{"formula": "8H-zinc sulphide", "sg": "No. 186", "case": "neutral zinc vacancy (site 2 of 4), 48-atom host supercell", "xc": "LDA", "remark": "doubtful: the moment doesn't fit the electron count, so bands are partly filled on this k-mesh", "net spin magnetization integrated over the cell [μ_B]": 0.660, "highest spin moment of any atom [μ_B]": 0.123}
{"formula": "BaSr2Ti3O9", "sg": "No. 164", "case": "neutral oxygen vacancy (site 2 of 2), 30-atom host supercell", "xc": "PW91", "remark": "doubtful", "net spin magnetization integrated over the cell [μ_B]": 0.441, "highest spin moment of any atom [μ_B]": 0.106}
{"formula": "In2Ga3As3Sb2", "sg": "P1", "case": "Ge substituting for Sb (next to 1 Ga and 3 In), 1 in 6", "xc": "LDA", "remark": "doubtful: the moment doesn't fit the electron count, so bands are partly filled on this k-mesh", "net spin magnetization integrated over the cell [μ_B]": 0.567, "highest spin moment of any atom [μ_B]": 0.093}
{"formula": "GeSiC2", "sg": "P-4m2", "case": "Ga substituting for Ge, 1 in 8", "xc": "PBEsol", "remark": "doubtful", "net spin magnetization integrated over the cell [μ_B]": 0.252, "highest spin moment of any atom [μ_B]": 0.015}
{"formula": "magnesium silicon nitride", "sg": "No. 160", "case": "carbon at the nitrogen position (4-fold site), 12.5% C doping", "xc": "PBEsol", "net spin magnetization integrated over the cell [μ_B]": 1, "highest spin moment of any atom [μ_B]": 0.346}
{"formula": "ordered In0.5Ga0.5N", "sg": "No. 122", "case": "cadmium at the gallium position, 1 of 8 replaced", "xc": "r2SCAN", "remark": "doubtful", "net spin magnetization integrated over the cell [μ_B]": 0.408, "highest spin moment of any atom [μ_B]": 0.076}
{"formula": "ordered MgS0.25Se0.25Te0.5", "sg": "No. 6", "case": "bromine at the selenium position, 1 of 4 replaced", "xc": "PBE0", "remark": "doubtful", "net spin magnetization integrated over the cell [μ_B]": 0.000, "highest spin moment of any atom [μ_B]": 0.000}
{"formula": "InGa2Al3As6", "sg": "No. 6", "case": "neutral arsenic vacancy (site 3 of 6), 24-atom host supercell", "xc": "LDA", "remark": "doubtful", "net spin magnetization integrated over the cell [μ_B]": 0.305, "highest spin moment of any atom [μ_B]": 0.089}
{"formula": "ordered MoSe1.75S0.25", "case": "neutral molybdenum vacancy (next to 6 Se) in a sheet, 36-atom host supercell", "xc": "r2SCAN", "remark": "doubtful", "net spin magnetization integrated over the cell [μ_B]": 4}
{"formula": "BaSrTiSnO6", "sg": "No. 82", "case": "indium at the titanium position, 1 of 4 replaced", "xc": "PBEsol", "remark": "doubtful", "net spin magnetization integrated over the cell [μ_B]": 0.443, "highest spin moment of any atom [μ_B]": 0.027}
{"formula": "ordered Hf0.5Ti0.5S2", "sg": "No. 156", "case": "indium at the titanium position, 1 of 4 replaced", "xc": "LDA", "remark": "doubtful", "net spin magnetization integrated over the cell [μ_B]": 0.000, "highest spin moment of any atom [μ_B]": 0.000}
{"formula": "PbSi4C5", "sg": "R3m", "case": "N substituting for C (site 3 of 5), 1 in 15", "xc": "PBE", "remark": "doubtful", "net spin magnetization integrated over the cell [μ_B]": 0.231, "highest spin moment of any atom [μ_B]": 0.029}
{"formula": "potassium chloride", "case": "sulfur at the chlorine position, 1 of 16 replaced", "xc": "r2SCAN", "net spin magnetization integrated over the cell [μ_B]": 1, "highest spin moment of any atom [μ_B]": 0.787}
{"formula": "YScN2", "sg": "No. 156", "case": "manganese at the scandium position (site 3 of 3), 1 of 9 replaced", "xc": "PBE", "remark": "doubtful: the moment doesn't fit the electron count, so bands are partly filled on this k-mesh", "net spin magnetization integrated over the cell [μ_B]": 2.378, "highest spin moment of any atom [μ_B]": 2.572}
{"formula": "KIF4", "sg": "Fmmm", "case": "Se substituting for I, 1 in 4", "xc": "r2SCAN", "net spin magnetization integrated over the cell [μ_B]": 1.001, "highest spin moment of any atom [μ_B]": 0.514}
{"formula": "ordered CdGe0.5Si0.5O3", "sg": "No. 146", "case": "gallium at the silicon position, 1 of 4 replaced", "xc": "r2SCAN+D3(BJ)", "net spin magnetization integrated over the cell [μ_B]": 0.997, "highest spin moment of any atom [μ_B]": 0.071}
{"formula": "Na3Cl2I", "sg": "No. 164", "case": "neutral chlorine vacancy, 24-atom host supercell", "xc": "PBE", "net spin magnetization integrated over the cell [μ_B]": 0.901, "highest spin moment of any atom [μ_B]": 0.010}
{"formula": "BP", "sg": "Imm2", "case": "neutral B vacancy, under -1.2% of biaxial strain in the (110) plane, 32-atom cell", "xc": "LDA", "remark": "doubtful: the moment doesn't fit the electron count, so bands are partly filled on this k-mesh", "net spin magnetization integrated over the cell [μ_B]": 1.514, "highest spin moment of any atom [μ_B]": 0.141}
{"formula": "Ga2CS", "sg": "No. 156", "case": "silicon at the gallium position (3-fold site), 1 in every 18, with +2% equibiaxial strain parallel to (0001) in the ordered crystal's frame", "xc": "PBEsol", "remark": "doubtful", "net spin magnetization integrated over the cell [μ_B]": 0.115, "highest spin moment of any atom [μ_B]": 0.012}
{"formula": "MnS", "sg": "R-3m", "case": "Sb substituting for S, 1 in 14", "xc": "PBEsol", "remark": "doubtful", "net spin magnetization integrated over the cell [μ_B]": 0.003, "highest spin moment of any atom [μ_B]": 4.480}
{"formula": "CaCd2P2", "sg": "No. 164", "case": "silicon at the phosphorus position, 1 of 12 replaced", "xc": "LDA", "remark": "doubtful", "net spin magnetization integrated over the cell [μ_B]": 0.000, "highest spin moment of any atom [μ_B]": 0.000}
{"formula": "ordered InSe0.75S0.25", "sg": "No. 156", "case": "arsenic at the selenium position (site 1 of 3), 1 of 12 replaced", "xc": "LDA", "remark": "doubtful", "net spin magnetization integrated over the cell [μ_B]": 0.000, "highest spin moment of any atom [μ_B]": 0.000}
{"formula": "strontium nickel molybdate", "sg": "No. 87", "case": "neutral strontium vacancy, 40-atom host supercell", "xc": "PBEsol", "net spin magnetization integrated over the cell [μ_B]": 6, "highest spin moment of any atom [μ_B]": 1.173}
{"formula": "Ba3In2O5F2", "sg": "No. 139", "case": "cadmium at the indium position, 1 of 4 replaced", "xc": "PBEsol", "remark": "doubtful", "net spin magnetization integrated over the cell [μ_B]": 0.249, "highest spin moment of any atom [μ_B]": 0.033}